First-principles data

A surface F atom (bonded to Si, and to Zr of the adsorbate; 0.5 Å below the adsorbate-free surface's top heavy atom) beside intact adsorbed Zr(NMe2)4 on α-cristobalite SiO2(101) with 4.9 F per nm² (coverage 0.61 per nm²) was studied in r2SCAN+rVV10 (remark: at best metastable, as a reacted form is lower), where its r(F-Si) equals 1.81 Å and its F–Zr bond length to the adsorbate equals 2.28 Å.
As substituting for Si complexed with F substituting for C in 4H-silicon carbide (4H polytype, charge 0, C1 symmetry) was studied in HSE06 at r2SCAN's lattice, where its d_min(F–Si) at the defect equals 1.624 Å.